Formula	Space group	Theory	Remark	Result
Fe5Ni	Cmmm	DFT (r2SCAN)	-	largest atomic moment 3.03 μB; magnetisation 2.44 T; size of the spin polarisation at Fermi level 48 %; lead of parallel spins over the best other order 101 meV per magnetic atom
hexagonal TaS2(0001)/hexagonal Mg(0001) junction	-	r²SCAN+rVV10	-	work of separation 1.53 J/m²; shortest distance across 2.44 Å; contact potential 2.24 eV
Pm-3m VRh3(110) on F-43m YPtSb(110)	-	r²SCAN+rVV10 with HSE06 band edges	this method failed a lab check: a barrier's change between two metals on one substrate	electron barrier 0.717 eV; hole barrier -0.0749 eV
orthorhombic Mo2C(010)/trigonal Ta2C(0001) junction	-	r²SCAN+rVV10	-	work of separation 5.31 J/m²; shortest distance across 2.16 Å; contact potential -0.590 eV